gaseous ReCl; PBE0-D3(BJ) (remark: a ground state's spin is unsure); d_Re-Cl (central atom-ligand bond): 2.178 Å; intrinsic atomic orbital charge on the central Re: 0.28 e; Q_Bader of the central Re: 0.47 e
gaseous ReCl2⁺, quintet, cation of: rhenium dichloride; ωB97X-D3(BJ); distance from central Re to ligand Cl: 2.157 Å; angle Cl-Re-Cl: 120 degrees